1. Ag2AsSe3 (space group Imm2, #44): r2SCAN bulk modulus B 42 GPa